DFT results

Calculations on tetragonal KNaAuAsO<sub>4</sub> [I-4] with SevenNet-0 (machine-learned potential) (remark: doubtful: the cell and its end members may not have kept one structure) yield an energy relative to the composition-weighted average of KNa<sub>2</sub>AsO<sub>4</sub> and KAu<sub>2</sub>AsO<sub>4</sub> in their I-42m forms of 12.65 meV per atom.